a-InGaZnO$_{4}$ obtained at a quenching rate of 3 K ps⁻¹, H atom (neighbours Zn at 1.54 Å (which has 3 O); nearest O at 2.39 and 2.63 Å) at interstitial H (charge -1; as H on metal; nearest metals Zn at 1.5 Å, Ga at 2.5 Å, Ga at 2.7 Å, In at 2.9 Å and Ga at 3.0 Å) | LAK on r2SCAN geometries (remark: such values missed their lab check, which had only other elements; a learned potential made the glass; usually not the lowest form at this charge; includes a lasting rearrangement of the glass) | quadrupolar coupling C_Q(²H) 0.079 MHz | quadrupolar asymmetry parameter η$_{Q}$ 0.07